Compound; Case; Functional; Remark; Ge 3d5/2 CEBE (vs. vacuum, calibrated to one measured line) [eV]; Ge 3d5/2 chemical shift referenced to the substrate's own Ge 3d5/2 line [eV]; Initial-state Ge 3d5/2 chemical shift referenced to the substrate signal [eV]; Ge 3d5/2 final-state shift vs. the substrate line [eV]
H-covered Ge(100)-p(2×1) with all dimers doubly occupied (one H per dimer Ge); "surface Ge atom (bonded to H and 3 Ge; level with the surface's top heavy atom; one of 8 alike)"; r2SCAN ΔSCF on r2SCAN+rVV10 geometries; a 3p hole stands in for the 3d one; 33.81; 0.15; -0.04; 0.19